| Crystal | Case | Functional | Remark | Result |
|---|---|---|---|---|
| (001)-oriented polar orthorhombic Hf0.5Zr0.5O2 (space group Pca2_1) between short-circuited (110)-oriented molybdenum electrodes | 8-cation-plane ordered alloy film, Mo (bcc) strained to match, abrupt contacts, up-polarized single-domain state, P vs. cubic fluorite, top contact with 1/2 added N per terminal cation | HSE06 band edges on the r²SCAN+rVV10 line-up | this method missed its lab check | electron barrier (interface that the polarization points away from) 2.08 eV; electron barrier (interface that the polarization points toward) 2.01 eV; hole barrier (interface that the polarization points away from) 3.70 eV; hole barrier (interface that the polarization points toward) 3.77 eV |
| short-circuited Al(111)/wurtzite Al0.67Sc0.33N(0001)/Al(111) capacitor | 8 cation planes thick, ordered alloy with zigzag chains of the rarer cation, fcc Al strained to fit the film, abrupt single-domain model, with 1/3 N added for each outermost cation at its top interface, polarized away from the top interface | TASK on r²SCAN+rVV10 geometries | the same calculation in HSE06 missed its lab check; an electrode reconstructed | electron barrier (interface that the polarization points away from) 1.19 eV; electron barrier (interface that the polarization points toward) 1.53 eV; hole barrier (interface that the polarization points away from) 2.81 eV; hole barrier (interface that the polarization points toward) 2.48 eV |
| wurtzite-phase AlN (0001) layer between two grounded N-terminated HfN (111) contacts | single-domain film of 8 cation layers, sharp interfaces, rocksalt HfN electrodes strained to the film lattice | RPBE on r²SCAN+rVV10 geometries | the same calculation in HSE06 missed its lab check | electron barrier (interface that the polarization points away from) 0.81 eV; electron barrier (interface that the polarization points toward) 2.38 eV; hole barrier (interface that the polarization points away from) 3.57 eV; hole barrier (interface that the polarization points toward) 2.00 eV |
| a shorted capacitor of tetragonal (P4mm) PbZr0.5Ti0.5O3 (001) between Ag(001) electrodes | 17 cation planes thick, ending in PbO, ordered alloy, fcc Ag strained to fit the film, single domain | HSE06 band edges on the r²SCAN+rVV10 line-up | this method missed its lab check; an interface reacted | electron barrier (interface that the polarization points away from) 1.74 eV; electron barrier (interface that the polarization points toward) 1.43 eV; hole barrier (interface that the polarization points away from) 1.79 eV; hole barrier (interface that the polarization points toward) 2.10 eV |
| orthorhombic (Pca2_1) Hf0.5Zr0.5O2(001) ferroelectric capacitor with Ti-terminated TiN(111) electrodes at zero bias | 8 cation planes thick, ordered alloy, at -1% biaxial strain, rock-salt TiN strained to fit the film, abrupt single-domain model, polarization counted from cubic fluorite | spin-polarized r²SCAN+rVV10 on geometries relaxed without spin | the same calculation in HSE06 missed its lab check | electron barrier (interface that the polarization points away from) 1.00 eV; electron barrier (interface that the polarization points toward) 0.90 eV; hole barrier (interface that the polarization points away from) 3.65 eV; hole barrier (interface that the polarization points toward) 3.75 eV |
| (001)-oriented polar orthorhombic Hf0.5Zr0.5O2 (space group Pca2_1) between short-circuited (110)-oriented tungsten electrodes | 8-cation-plane ordered alloy film, W (bcc) strained to match, abrupt contacts, down-polarized single-domain state, P vs. cubic fluorite, top contact with 1/2 added N per terminal cation | r²SCAN+rVV10 | the same calculation in HSE06 missed its lab check | electron barrier (interface that the polarization points away from) 1.81 eV; electron barrier (interface that the polarization points toward) 1.92 eV; hole barrier (interface that the polarization points away from) 2.81 eV; hole barrier (interface that the polarization points toward) 2.70 eV |
| a shorted capacitor of tetragonal (P42/nmc) HfO2 (100) between Mo(110) electrodes | 8 cation planes thick, clamped to the polar phase's lattice, pseudocubic indices, fourfold axis in the plane along the polar phase's long axis, bcc Mo strained to fit the film, abrupt single-domain model | PBEsol with a finer k-mesh on r²SCAN+rVV10 geometries | the same calculation in HSE06 missed its lab check | electron barrier (mean of both interfaces) 1.19 eV; hole barrier (mean of both interfaces) 3.24 eV |
| (111)-oriented polar orthorhombic Hf0.5Zr0.5O2 (space group Pca2_1) between short-circuited (0001)-oriented ruthenium electrodes | 6 cation planes thick, ordered alloy, at +2% biaxial strain, hcp Ru strained to fit the film, abrupt single-domain model, polarization counted from cubic fluorite | PBEsol on r²SCAN+rVV10 geometries | the same calculation in HSE06 missed its lab check | electron barrier (interface that the polarization points away from) 1.58 eV; electron barrier (interface that the polarization points toward) 1.75 eV; hole barrier (interface that the polarization points away from) 2.38 eV; hole barrier (interface that the polarization points toward) 2.21 eV |
| wurtzite AlN(0001) thin film sandwiched between NiSi2(110) electrodes under short-circuit conditions | 8-cation-layer film, CaF2-type NiSi2 strained to the film lattice, abrupt monodomain model | HSE06 band edges on the r²SCAN+rVV10 line-up | this method missed its lab check; an electrode reconstructed | electron barrier (interface that the polarization points away from) 1.94 eV; electron barrier (interface that the polarization points toward) 2.63 eV; hole barrier (interface that the polarization points away from) 3.74 eV; hole barrier (interface that the polarization points toward) 3.06 eV |
| (001)-oriented ferroelectric PbTiO3 film (P4mm) sandwiched between short-circuited TiN(001) electrodes | 16 cation planes thick, ending in TiO2 below and PbO above, rock-salt TiN strained to fit the film, abrupt single-domain model, polarized toward the top interface | PBEsol on r²SCAN+rVV10 geometries | the same calculation in HSE06 missed its lab check; the electrode is strained by up to 8.1%; sensitive to the k-mesh; carriers spilled into the film in r2SCAN+rVV10, so barriers and fields reflect a pinned band edge, not the interface | electron barrier (interface that the polarization points away from) -0.06 eV; electron barrier (interface that the polarization points toward) -0.24 eV; hole barrier (interface that the polarization points away from) 1.74 eV; hole barrier (interface that the polarization points toward) 1.92 eV |
| a shorted capacitor of wurtzite Al0.75Sc0.25N (0001) between W(110) electrodes | 8 cation planes thick, ordered alloy with zigzag chains of the rarer cation, bcc W strained to fit the film, abrupt single-domain model | LDA on r²SCAN+rVV10 geometries | the same calculation in HSE06 missed its lab check; the electrode is strained by up to 6.7% | electron barrier (interface that the polarization points away from) 1.09 eV; electron barrier (interface that the polarization points toward) 1.90 eV; hole barrier (interface that the polarization points away from) 2.54 eV; hole barrier (interface that the polarization points toward) 1.73 eV |
| orthorhombic (Pca2_1) HfO2(001) ferroelectric capacitor with C-terminated TaC(111) electrodes at zero bias | 8 cation planes thick, rock-salt TaC strained to fit the film, single domain, polarization counted from cubic fluorite | PBEsol with a finer k-mesh on r²SCAN+rVV10 geometries | the same calculation in HSE06 missed its lab check; an electrode reconstructed; an interface reacted | electron barrier (interface that the polarization points away from) 2.41 eV; electron barrier (interface that the polarization points toward) 2.81 eV; hole barrier (interface that the polarization points away from) 2.10 eV; hole barrier (interface that the polarization points toward) 1.70 eV |
| (001)-oriented ferroelectric PbTiO3 film (P4mm) sandwiched between short-circuited VN(001) electrodes | 17 cation planes thick, ending in TiO2, rock-salt VN strained to fit the film, abrupt single-domain model | r²SCAN+rVV10 | the same calculation in HSE06 missed its lab check; the electrode is strained by up to 5.3%; sensitive to the k-mesh; carriers spilled into the film in r2SCAN+rVV10, so barriers and fields reflect a pinned band edge, not the interface | electron barrier (interface that the polarization points away from) 0.24 eV; electron barrier (interface that the polarization points toward) -0.35 eV; hole barrier (interface that the polarization points away from) 1.75 eV; hole barrier (interface that the polarization points toward) 2.33 eV |
| wurtzite-phase Al0.75Y0.25N (0001) layer between two grounded Ta-terminated TaN (111) contacts | t_FE = 8 cation layers, ordered alloy (minority-cation zigzag chains), B1-TaN strained to match the FE, single domain, abrupt electrode/FE interfaces | HSE06 band edges on the r²SCAN+rVV10 line-up | this method missed its lab check; the electrode is strained by up to 7.8%; an electrode reconstructed | electron barrier (interface that the polarization points away from) 1.13 eV; electron barrier (interface that the polarization points toward) 1.51 eV; hole barrier (interface that the polarization points away from) 2.92 eV; hole barrier (interface that the polarization points toward) 2.53 eV |
| a shorted capacitor of wurtzite AlN (0001) between Ru(0001) electrodes | 8 cation planes thick, hcp Ru strained to fit the film, abrupt single-domain model | PBEsol on r²SCAN+rVV10 geometries | the same calculation in HSE06 missed its lab check; sensitive to the k-mesh | electron barrier (interface that the polarization points away from) 2.52 eV; electron barrier (interface that the polarization points toward) 2.70 eV; hole barrier (interface that the polarization points away from) 1.71 eV; hole barrier (interface that the polarization points toward) 1.52 eV |
| shorted capacitor of monoclinic (P21/c) Hf0.5Zr0.5O2 (001) between Si-ended CoSi2(001) electrodes | 8 cation planes thick, ordered alloy, clamped to the polar phase's lattice, twofold axis a along the polar phase's long axis, fluorite-type CoSi2 strained to fit the film, abrupt single-domain model | PBEsol on r²SCAN+rVV10 geometries | the same calculation in HSE06 missed its lab check; the electrode is strained by up to 5.1% | electron barrier (mean of both interfaces) 0.56 eV; hole barrier (mean of both interfaces) 3.24 eV |